Calculations on substitutional Zn on the Si site (ZnSi) in MgNi2Si2 (I4/mmm, tetragonal) (1 out of 10) with r²SCAN yield a density of states N(E) averaged over approximately E_F ± 0.4 eV of 0.451 states/eV per atom.
With GGA-PBEsol, we obtain for Pt4CuAg3Bi8 (P-3m1, trigonal) a density of states N(E) averaged over approximately E_F ± 0.4 eV of 0.391 states/eV per atom and a mixing enthalpy with respect to P-3m1 PtAgBi2 and P-3m1 PtCuBi2 of 9.612 meV per atom.